* NH2/NH-terminated β-Si3N4(10-10) (4.5 NH2 nm⁻², 4.5 NH nm⁻²), band of the wag of NH2 bonded to Si (the higher in wavenumber of 2 such; one mode per cell) at the reacting site after the step N-H* + HfCl4 → N-HfCl3* + HCl, cell area 1.3 nm²: rev-vdW-DF2 (remark: such values missed their lab check in r2SCAN+rVV10; the product may have lower forms) harmonic wavenumber 755 cm-1
* bare Si(100), with buckled dimers (p(2×2)), band of the antisymmetric Si-C stretch of CH3 bonded to Si (mixed with the rock of CH3 bonded to Si; 2 modes per cell) at the reacting site after the step SiMe3(NMe2) → SiMe3* + NMe2*, 1.2 nm² cell: GGA-PBEsol (remark: the product may have lower forms) mean harmonic wavenumber weighted by IR intensity 671 cm-1
* w-aluminium nitride, complex of interstitial hydrogen and a gallium dopant on an aluminum site, charge -1, Cs symmetry, local vibrational mode: the 3rd highest of 3: r²SCAN harmonic wavenumber 1384 cm-1, harmonic LVM frequency ω after D-for-H substitution at the defect 1012 cm-1
* amorphous InGaZnO4 with 6.9 OH/nm², band of the bend of OH bonded to Ga and In (the higher in wavenumber of 2 such; one mode per cell) at the reacting site before the step O-SiH2(NHtBu)* + H2O → O-SiH2(OH)* + tBuNH2 (earlier: SiH2(NHtBu)2 binds at O-H and loses NHtBu as tBuNH2), cell area 1.2 nm²: r2SCAN+rVV10 (remark: such values missed their lab check in r2SCAN+rVV10; one small patch, and a learned potential made the glass) harmonic wavenumber 1148 cm-1, harmonic vibrational frequency upon H-to-D isotopic substitution 852 cm-1
* α-cristobalite SiO2(101) surface with 4.9 single silanol groups per nm², band of the bend of OH bonded to Si (mixed with the Si-O stretch of OH bonded to Si; one mode per cell) at the reacting site after the step O-MoCl4* + H2S → O-MoCl3(SH)* + HCl (earlier: MoCl5 binds at O-H and loses Cl as HCl), cell area 1.6 nm²: rev-vdW-DF2 (remark: such values missed their lab check in r2SCAN+rVV10; the product may have lower forms) harmonic wavenumber 971 cm-1
* amorphous HfO2 with 6.7 OH/nm², band of the bend of OH bonded to Hf and Mo (mixed with the bend of OH bonded to two Hf; one mode per cell) at the reacting site after the step O-H* + MoO2Cl2 → O-MoO2Cl* + HCl, cell area 1.2 nm²: r2SCAN+rVV10 (remark: such values missed their lab check in r2SCAN+rVV10; one small patch, and a learned potential made the glass; the product may have lower forms) harmonic wavenumber 819 cm-1, harmonic vibrational frequency upon H-to-D isotopic substitution 628 cm-1
* bare Mo(110) surface, band of the N-N stretch of NH2 bonded to Mo and N (mixed with the skeletal bend at Mo bonded to 10 Mo and N; one mode per cell) at the reacting site after the step N2H4 → NHNH2* + H* (N2H4 dissociates at a bond to H), cell area 1.1 nm²: rev-vdW-DF2 (remark: such values missed their lab check in r2SCAN+rVV10; the product may have lower forms) harmonic wavenumber 877 cm-1
* ZB gallium monoarsenide, complex of interstitial hydrogen and gallium on the arsenic site, charge -1, Cs symmetry, local vibrational mode: the 2nd highest of 3: HSE06 at r2SCAN's lattice (remark: the cell may be too small) harmonic vibrational frequency (64-site supercell, single k-point) 980 cm-1
* zinc-blende cadmium(II) telluride, complex of interstitial hydrogen and an indium dopant on a cadmium site, charge 0, C3v symmetry, local vibrational mode: the highest of 3, mainly a stretch of In-H: r²SCAN harmonic wavenumber 1604 cm-1, harmonic vibrational frequency (64-site supercell, single k-point) 1615 cm-1, harmonic LVM frequency ω after D-for-H substitution at the defect 1139 cm-1
* wurtzite gallium mononitride (P6_3mc), complex of a beryllium dopant on a gallium site and a boron dopant on a gallium site, charge 0, Cs symmetry, local vibrational mode: the 11th highest of 11, in a phonon gap: r²SCAN (remark: its lab check passed, but had no case like this) harmonic wavenumber 359 cm-1, mode wavenumber in the harmonic approximation (defect B as B-10 rather than B-11) 361 cm-1, harmonic LVM frequency for ¹⁵N instead of ¹⁴N at one nitrogen located 1.60 Å from the defect boron 353 cm-1
* c-diindium trioxide, complex of a nitrogen dopant on an oxygen site and a magnesium dopant on an indium site, charge +2, C1 symmetry, local vibrational mode: the 2nd highest of 2, in a phonon gap: PBEsol at r2SCAN's lattice (remark: its lab check passed, but had no case like this; may lie within the host's longitudinal optical band) harmonic wavenumber 262 cm-1
* Ir(111) with fcc-site O at one-quarter-monolayer coverage in a (2×2) arrangement, band of the symmetric Ru-C stretch of CH bonded to two C and Ru (one mode per cell) at the reacting site after the step RuCp2 → C10H9Ru* + H* (RuCp2 dissociates at a C-H bond of a ring), cell area 1.0 nm²: GGA-PBEsol (remark: such values missed their lab check in r2SCAN+rVV10; the product may have lower forms) harmonic wavenumber 335 cm-1
* zinc-blende InP (F-43m), Be on In's site next to N on P's site, charge +2, Cs symmetry, further mode above the host's phonon bands: the highest of 4, largest on a P with 4 In as neighbours: r²SCAN harmonic wavenumber 359 cm-1
* HfSiO4 (I41/amd), P on Si's site next to Ti on Hf's site, charge +1, C2v symmetry, local vibrational mode: the only one: RPBE at r2SCAN's lattice (remark: its lab check passed, but had no case like this; may lie within the host's longitudinal optical band) harmonic wavenumber 1122 cm-1
* wurtzite zinc monoxide (P6_3mc), complex of a nitrogen dopant on an oxygen site and a copper dopant on a zinc site, charge 0, Cs symmetry, local vibrational mode: the only one, mainly a stretch of Cu-N: r²SCAN (remark: its lab check passed, but had no case like this; may lie within the host's longitudinal optical band) harmonic wavenumber 607 cm-1, harmonic LVM frequency (defect nitrogen as ¹⁵N instead of ¹⁴N) 590 cm-1
* 2H-tungsten(IV) sulfide, complex of a nitrogen dopant on a sulfur site and a carbon dopant on a sulfur site, 2H polytype, at the measured lattice, charge -1, C3v symmetry, local vibrational mode: the 3rd highest of 4, 2-fold degenerate: RPBE harmonic wavenumber 640 cm-1
* amorphous Al2O3 with 7.2 OH/nm², band of the O-H stretch of hydrogen-bonded OH bonded to two Al (the higher in wavenumber of 2 such; one mode per cell), cell area 1.1 nm²: r2SCAN+rVV10 (remark: such values missed their lab check in r2SCAN+rVV10; one small patch, and a learned potential made the glass) harmonic wavenumber 3562 cm-1, harmonic vibrational frequency upon H-to-D isotopic substitution 2592 cm-1
* zinc-blende Si0.5Ge0.5, complex of an antimony dopant on a silicon site and a boron dopant on a silicon site, an ordered alloy, charge 0, Cs symmetry, local vibrational mode: the 2nd highest of 3: r²SCAN harmonic wavenumber 546 cm-1, harmonic vibrational frequency (64-site supercell, single k-point) 560 cm-1, mode wavenumber in the harmonic approximation (defect B as B-10 rather than B-11) 571 cm-1
* Ge(100)-(2×1):H with one H bonded to each Ge of every dimer, band of the symmetric N-C stretch of CH3 bonded to N (3 modes per cell) at the reacting site after the step Ge-H* + Hf(NMe2)4 → Ge-Hf(NMe2)3* + HNMe2, cell area 1.3 nm²: r2SCAN+rVV10 (remark: the product may have lower forms) mean harmonic wavenumber weighted by IR intensity 958 cm-1, harmonic vibrational frequency upon H-to-D isotopic substitution 830 cm-1